rev-vdW-DF2 run on (CH3)2NNH2* decomposition into N(CH3)2* and NH2* on the Ru(0001) surface carrying 0.6 cymene per nm², 1.59 nm² cell, cymene: p-cymene finished: breaking N–N bond length in the transition state = 1.90 Å, abs(ν_imag) at the TS, rigid slab = 366 cm⁻¹, total net Bader charge of the adsorbed species in the TS geometry = -0.12 e, ΔE_ZPE‡ for the forward reaction = -0.10 eV